{"compound": "LiTaSe3", "space_group": "R-3c", "method": "DFT (r2SCAN)", "cell volume per atom [Å^3/atom]": 22.5}
{"compound": "HfZr₃CN₃", "space_group": "R3m", "system": "+2.4% biaxial strain in the (0001) plane", "method": "DFT-PBE", "cell volume per atom [Å^3/atom]": 12.7}
{"compound": "cubic perovskite yttrium monoaluminate", "space_group": "Pm-3m", "method": "DFT-PBE", "remark": "without LO-TO splitting", "top zone-centre optical mode [cm⁻¹]": 757}
{"compound": "CsCl-type SiRu", "method": "PET-OMat-S (machine-learned potential)", "formation enthalpy [eV/atom]": -0.62, "measured": "SiRu (phase not stated): formation enthalpy -67 kJ/mol (298 K)"}
{"compound": "YSc₂InN₄", "space_group": "R-3m", "system": "-1% biaxial strain in the (10-10) plane", "method": "PET-OMAD-S+D3(BJ) (machine-learned potential)", "strain-induced change in total energy [meV atom⁻¹]": 3.210, "average in-plane stress (tensile positive) [GPa]": -4.316}
{"compound": "LiVF₄", "space_group": "I4₁/a", "system": "spins alternating (001) planes", "method": "DFT-PBEsol", "magnetic moment per atom [μB per atom]": 0.00}
{"compound": "AuNaTe₄", "space_group": "P2/c", "method": "HSE06@PBE", "theoretical electronic band gap [eV]": 0.94}
{"compound": "PbCdS₂", "space_group": "Cm", "system": "at 1 GPa", "method": "rev-vdW-DF2", "cell volume per atom [Å^3/atom]": 23.3}
{"compound": "La₂TaNbO₈", "space_group": "P2", "system": "+1% uniaxial strain along [001]", "method": "MACE-MPA-0+D3(BJ) (machine-learned potential)", "strain-induced change in total energy [meV atom⁻¹]": 0.652, "σ (uniaxial, tension positive) [GPa]": 1.547}
{"compound": "CaReH9", "space_group": "P63/mmc", "method": "DFT (LDA)", "cell volume per atom [Å^3/atom]": 7.7}
{"compound": "BaPbZrRuO₆", "space_group": "P4mm", "method": "DFT-PBE", "cell volume per atom [Å^3/atom]": 14.1}
{"compound": "Bi₃SbS₃Te₃", "system": "two-dimensional structure, -1% biaxial strain in its plane", "method": "PBE+D3", "remark": "doubtful", "IP [eV]": 5.42}